Computed values

According to RPBE//r2SCAN+rVV10, the reaction N-H* + FeCp2 → N-Fe(C5H5)* + CpH (first ligand exchange) on β-Si3N4(0001) with 6.0 surface NH2 and 6.0 surface NH species per square nanometre (lateral cell area of 1.50 nm²) (remark: r2SCAN+rVV10 missed its lab check on barriers; a spin crossing wasn't calculated; its electronic state is in doubt) has an activation barrier (from the adsorbed state) of 3.75 eV, a transition-state energy (relative to the separated reactants) of 3.99 eV, a reverse barrier (from the adsorbed products) of 1.45 eV and an overall barrier (largest rise from any state to a later one, desorption included) of 3.99 eV.
According to HSE06-D3(BJ)//r2SCAN+rVV10, the reaction N-H* + AlHMe2 → N-AlMe2* + H2 (first ligand exchange) on NH2/H-terminated AlN(10-10), with one NH2 per surface Al and one H per surface N (lateral cell area of 0.93 nm²) (remark: r2SCAN+rVV10 missed its lab check on barriers) has an activation barrier (from the adsorbed state) of 0.91 eV, a transition-state energy (relative to the separated reactants) of -0.90 eV and a reverse barrier (from an intermediate) of 0.20 eV.
According to HSE06-D3(BJ)//r2SCAN+rVV10 with a ωB97M-V cluster correction, the reaction O-Si(SiCl3)Cl2* + glycol → O-Si(SiCl3)Cl(OCH2CH2OH)* + HCl (co-reactant's ligand exchange; following O-H* + Si2Cl6 → O-Si(SiCl3)Cl2* + HCl; the grafted Si is bonded to one O of the surface; SiCl3 = trichlorosilyl) on α-cristobalite SiO2(101) with 4.9 single silanols per nm² (1.63 nm² cell) (remark: r2SCAN+rVV10 missed its lab check on barriers; a higher saddle may lie on the way) has an activation barrier (from the adsorbed state) of 0.62 eV, a transition-state energy (relative to the separated reactants) of -0.36 eV, a reverse barrier (from the adsorbed products) of 0.49 eV and an overall barrier (largest rise from any state to a later one, desorption included) of 0.62 eV.
At the r2SCAN+rVV10 level, the etch step (*Ge)SiH(OH)2 → *GeH + Si(OH)2(g) (Si(OH)2 leaving) on Ge(111) with a single hydrogen atom chemisorbed on each first-layer germanium atom (1.25 nm² slab model) (remark: this method missed its lab check on barriers; the group first parts from its back bond) shows an activation barrier of 2.27 eV and a reverse barrier (from an intermediate) of 0.62 eV.
According to r2SCAN+rVV10, the ligand transfer F* + TiCl4 → Cl* + TiFCl3, which hands Cl to a top Ga atom (originally bonded to 5 F) on glassy GaF3 (A = 1.39 nm² per surface cell) (remark: this method missed its lab check on barriers; a higher saddle may lie on the way; a ligand has nearly transferred in the adsorbed state; a lower path may exist; one site of one small amorphous model; the barrier may be largely the molecule's release from another site; the saddle may be that of another motion) has an activation barrier (from the adsorbed state) of 0.29 eV.
According to HSE06-D3(BJ)//r2SCAN+rVV10, the reaction Si-H* + SiH2(NEt2)2 → Si-SiH2(NEt2)* + HNEt2 (ligand exchange on a hydrogen-ended surface) on H:Si0.5Ge0.5(100)-2×1 (two H per dimer, one on each atom) (lateral cell area of 1.22 nm²) (remark: not checked against measurements; a higher saddle may lie on the way; a lower path may exist; one random arrangement of the alloy; the saddle covers only part of the step) has an activation barrier (from the adsorbed state) of 0.92 eV, a transition-state energy (relative to the separated reactants) of 0.10 eV and an overall barrier (largest rise from any state to a later one, desorption included) of 0.92 eV.
At the rev-vdW-DF2//r2SCAN+rVV10 level, the reaction O-H* + O-La(OH)2* → (O)2La(OH)* + H2O (condensation; following O-H* + LaCp3 → O-La(C5H5)2* + CpH and then O-La(C5H5)2* + H2O → O-La(C5H5)(OH)* + CpH and then O-La(C5H5)(OH)* + H2O → O-La(OH)2* + CpH; the grafted La is bonded to one O and two OH of the surface) on hydroxylated α-Al2O3(0001), with 15.3 bridging OH per nm² (lateral cell size 1.37 nm²) (remark: not checked against measurements) shows an activation barrier of 0.57 eV, a reverse barrier (from the adsorbed products) of 0.08 eV and an overall barrier (largest rise from any state to a later one, desorption included) of 1.49 eV.
At the r2SCAN+rVV10 level, the etch step *IrF5 + *F → IrF6(g) (the Ir is an adatom, and takes F from the terrace) on F-covered Ir(111) (8.8 F atoms per nm² on the terrace) (A = 1.02 nm² per surface cell) (remark: not checked against measurements; a lower path may exist; a structure isn't fully relaxed; its electronic state is in doubt; the path was followed in a higher electronic state) shows an activation barrier of 1.69 eV and a reverse barrier (from the adsorbed products) of 0.95 eV.
According to HSE06-D3(BJ)//r2SCAN+rVV10 with a ωB97M-V cluster correction, the etch step (*Si)(*SiH)SiH2 → the surface without it + SiH2(g) (SiH2 leaving; once the site has reacted with 1 H2) on Si(110) with a single hydrogen atom chemisorbed on each first-layer silicon atom (1.25 nm² slab model) (remark: r2SCAN+rVV10 missed its lab check on barriers; no saddle was found) has an activation barrier of 3.24 eV.
At the RPBE//r2SCAN+rVV10 level, the ligand transfer Cl* + HI → I* + HCl, which hands I to a top Mg atom (originally bonded to 5 Cl) on MgCl2 surface with (10-14) orientation (A = 1.56 nm² per surface cell) (remark: r2SCAN+rVV10 missed its lab check on barriers; a lower path may exist; the saddle may be that of another motion) shows an activation barrier (from the adsorbed state) of 0.72 eV, a transition-state energy (relative to the separated reactants) of 0.75 eV and a reverse barrier (from the adsorbed products) of 0.08 eV.
At the RPBE//r2SCAN+rVV10 level, the etch step *TiF + *O + HF(g) + H2O(g) → *TiF-F + *O-H + H2O(g) (HF splitting its H-F bond over TiF and O, with H2O as the proton's relay) on rutile-type TiO2(110) fluorinated to 5.2 terminal F and 5.2 bridging F per square nanometer (A = 1.15 nm² per surface cell) (remark: not checked against measurements; a higher saddle may lie on the way; sensitive to the slab's thickness; the saddle covers only a later part of the step; the surface is metastable, as it has a lower form) shows an activation barrier (from the adsorbed state) of 1.07 eV and a transition-state energy (relative to the separated reactants) of 0.88 eV.
According to r2SCAN+rVV10, the reaction Zn-O + H2 → Zn-H + H-O of one molecule with one Zn-O bond in InGaZnO4 glass (at one 1.99 Å bond picked for a low product, with the attacked Zn bonded to 4 O, and the leaving O to 1 Ga, 1 Zn and 1 In at angles of 100° and 116° to the bond) (remark: barely checked against measurements; a learned potential made the glass; other bonds change too; probably about 0.2 eV too low, to judge by coupled cluster on molecules; the search is unsure in glasses with a metal; reducing the cations instead may be far more favourable) has an activation barrier (from the molecule's lowest state beside the bond) of 0.45 eV.
According to rev-vdW-DF2//r2SCAN+rVV10, the etch step *Ga + *OH + HF(g) + NH3(g) → *Ga-F + H2O(g) + NH3(g) (HF turning OH into H2O, with NH3 as the proton's relay) on GaN(0001) with 75% of the surface Ga atoms terminated by OH and 25% by H2O (A = 1.05 nm² per surface cell) (remark: not checked against measurements; a barrierless path may exist; a higher saddle may lie on the way; the polar slab has an unscreened field; the saddle covers only a later part of the step; the saddle may be that of another motion; the surface is metastable, as it has a lower form) has an activation barrier (from an intermediate) of 0.41 eV, a transition-state energy (relative to the separated reactants) of -1.04 eV and an overall barrier (largest rise from any state to a later one, desorption included) of 1.18 eV.
According to rev-vdW-DF2//r2SCAN+rVV10, the reaction O-H* + Ta(NtBu)(NEt2)3 → O-Ta(NtBu)(NEt2)2* + HNEt2 (first ligand exchange) on m-HfO2(001) surface hydroxylated with 7.6 bridge-bonded OH per nm² (lateral cell area of 1.06 nm²) (remark: r2SCAN+rVV10 missed its lab check on barriers; a lower path may exist; crowded by its periodic images) has an activation barrier (from the adsorbed state) of 0.57 eV, a transition-state energy (relative to the separated reactants) of -0.83 eV and a reverse barrier (from the adsorbed products) of 0.67 eV.
According to RPBE//r2SCAN+rVV10, the ligand transfer F* + BCl3 → Cl* + BFCl2, which hands Cl to a top Sc atom (originally bonded to 6 F) on ScF3(100) at its sixfold site (1.62 nm² cell) (remark: r2SCAN+rVV10 missed its lab check on barriers) has an activation barrier (from the adsorbed state) of 0.26 eV, a transition-state energy (relative to the separated reactants) of 0.29 eV, a reverse barrier (from the adsorbed products) of 0.79 eV and an overall barrier (largest rise from any state to a later one, desorption included) of 0.29 eV.
According to HSE06-D3(BJ)//r2SCAN+rVV10, the reaction O-H* + Sn(OMe)4 → O-Sn(OMe)3* + MeOH (first ligand exchange) on hydroxylated rutile-SnO2(110) carrying 4.7 terminal OH nm⁻² and 4.7 bridging OH nm⁻² (lateral cell area of 1.29 nm²) (remark: r2SCAN+rVV10 missed its lab check on barriers; a barrierless path may exist; a lower path may exist; other bonds change too; sensitive to the slab's thickness) has an activation barrier (from the adsorbed state) of 0.52 eV, a transition-state energy (relative to the separated reactants) of -1.44 eV, a reverse barrier (from the adsorbed products) of 0.02 eV and an overall barrier (largest rise from any state to a later one, desorption included) of 1.09 eV.
At the rev-vdW-DF2 on r2SCAN+rVV10 geometries level, the reaction Nb-O + HF → Nb-F + H-O of one molecule with one Nb-O bond in amorphous Nb2O5 (at one 1.9 Å bond picked as typical, with the attacked Nb bonded to 6 O, and the leaving O to 3 Nb at angles of 106° and 131° to the bond) (remark: barely checked against measurements; a learned potential made the glass; other bonds change too; probably about 0.2 eV too low, to judge by coupled cluster on molecules; the search is unsure in glasses with a metal; includes the molecule's move from another atom, where it may react more easily; the attacked bond doesn't fully break) shows an activation barrier (from the molecule's lowest state beside the bond) of 0.58 eV.
According to r2SCAN+rVV10, the reaction Cl(g) + H* → HCl(g) (abstraction by a radical) at a surface Sn atom next to Ge on H-covered Ge(001)-2×1 (2.56 nm² cell) (remark: this method missed its lab check on barriers; no saddle was found) has an activation barrier (from the start of the path) of 0.00 eV and an overall barrier (largest rise from any state to a later one, desorption included) of 0.20 eV.
At the rev-vdW-DF2 on r2SCAN+rVV10 geometries level, the reaction Si-O + CH3OH → Si-OCH3 + H-O of one molecule with one Si-O bond in amorphous Si36O75H6 cell representing SiO2 with one OH per six silicon atoms (one scissile bond of 1.63 Å selected for a low-lying transition state, with 4 O around the target Si and 2 Si around the leaving O, whose other bond is at 136° to it) (remark: barely checked against measurements; the glass is a bond-switching model; other bonds change too; probably about 0.2 eV too low, to judge by coupled cluster on molecules) shows an activation barrier (from the molecule's lowest state beside the bond) of 0.63 eV.
According to r2SCAN+rVV10, the reaction GaCH3(g) + H* → GaH(CH3)* (insertion in a surface bond) at a surface Sn atom next to Ge on H/Ge(001)-(2×1) (lateral cell area of 2.56 nm²) (remark: not checked against measurements) has an activation barrier (from the adsorbed state) of 0.24 eV, a transition-state energy (relative to the separated reactants) of -0.27 eV and a reverse barrier of 1.40 eV.
At the rev-vdW-DF2 on r2SCAN+rVV10 geometries level, the reaction Si-Si + CH3OH → Si-OCH3 + H-Si of one molecule with one Si-Si bond in a-Si:H with 10 at.% H (H12Si108 model) (reaction at the bond whose TS lies lowest of those examined) (remark: barely checked against measurements; a learned potential made the glass; probably about 0.2 eV too low, to judge by coupled cluster on molecules; includes the molecule's move from another atom, where it may react more easily) shows an activation barrier (from the molecule's lowest state beside the bond) of 0.85 eV.
According to rev-vdW-DF2//r2SCAN+rVV10, the etch step CF4(g) → CF3 (on 3 Ti) + F (on 3 Ti) (CF4 breaking its C-F bond) on adsorbate-free TiN(111) ending in a top layer of Ti (A = 0.93 nm² per surface cell) (remark: not checked against measurements; its electronic state is in doubt; r2SCAN+rVV10's magnetism here may be an artefact) has an activation barrier (from the adsorbed state) of 0.51 eV, a reverse barrier of 4.17 eV and an overall barrier (largest rise from any state to a later one) of 0.51 eV.
According to r2SCAN+rVV10, the etch step *TaO + *F → TaOF(g) (the Ta is an adatom, and takes F from the terrace) on Ta(110) with 3.3 F per nm² on its terrace (1.23 nm² cell) (remark: not checked against measurements; a higher saddle may lie on the way) has an activation barrier of 0.61 eV, a reverse barrier (from the adsorbed products) of 0.84 eV and an overall barrier (largest rise from any state to a later one, desorption included) of 5.78 eV.
According to r2SCAN+rVV10, the reaction Ti(NMe2)4 → Ti(NMe2)3* + NMe2* (dissociative adsorption) on bare Ni(111) facet (lateral cell area of 0.83 nm²) (remark: this method missed its lab check on barriers; crowded by its periodic images) has an activation barrier (from the adsorbed state) of 0.60 eV, a transition-state energy (relative to the separated reactants) of -1.87 eV, a reverse barrier of 0.56 eV and an overall barrier (largest rise from any state to a later one) of 0.60 eV.
According to r2SCAN+rVV10, the reaction C2H5* + H* → C2H6(g) (recombinative desorption) at two bonded surface atoms (Al-C2H5 and As-H) on otherwise clean AlAs(110) (1.36 nm² cell) (remark: this method missed its lab check on barriers; a higher saddle may lie on the way) has an activation barrier of 1.25 eV and a reverse barrier (from the adsorbed products) of 1.55 eV.
According to RPBE//r2SCAN+rVV10, the reaction Zn(C2H5)2(g) → ZnC2H5* + C2H5* (dissociative adsorption; ZnC2H5 goes to the As atom and C2H5 to the In atom) at a threefold atom at the trench's edge and the dimer atom that it bears (bare In and bare As) on adsorbate-free InAs(001)-β2(2×4) (lateral cell area of 2.96 nm²) (remark: r2SCAN+rVV10 missed its lab check on barriers) has an activation barrier (from the adsorbed state) of 0.18 eV, a transition-state energy (relative to the separated reactants) of 0.52 eV, a reverse barrier of 0.90 eV and an overall barrier (largest rise from any state to a later one) of 0.52 eV.
According to RPBE//r2SCAN+rVV10, the reaction Cl* + H* → HCl(g) (recombinative desorption) at two bonded surface atoms (Ga-Cl and As-H) on otherwise clean 2×2 reconstruction of the GaAs(111)A face (lateral cell area of 1.66 nm²) (remark: r2SCAN+rVV10 missed its lab check on barriers) has an activation barrier of 1.02 eV and a reverse barrier (from the adsorbed products) of 0.42 eV.